TiTa3Al2C2 [P3m1] / r2SCAN meta-GGA / wavelength at the reflectance minimum 520 nm / reflectance at the dip minimum 42 %
La2AlSn [Amm2] / r2SCAN meta-GGA / wavelength at the reflectance minimum 660 nm / reflectance at the dip minimum 45 %
Zr3Zn4Ga2 [C2/m] / r2SCAN meta-GGA / wavelength at the reflectance minimum 430 nm / reflectance at the dip minimum 41 %
MgRhPdSn [F-43m] / r2SCAN meta-GGA / wavelength at the reflectance minimum 460 nm / reflectance at the dip minimum 31 %
HfTi2SnC [P4/mmm] / r2SCAN meta-GGA / wavelength at the reflectance minimum 460 nm / reflectance at the dip minimum 42 %
Ru3Zn [P-6m2] / r2SCAN meta-GGA / wavelength at the reflectance minimum 460 nm / reflectance at the dip minimum 65 %
Sc2IrAuC [P4/mmm] / r2SCAN meta-GGA / wavelength at the reflectance minimum 400 nm / reflectance at the dip minimum 35 %
Mg2Cu5Zn [P4/mmm] / r2SCAN meta-GGA / wavelength at the reflectance minimum 460 nm / reflectance at the dip minimum 37 %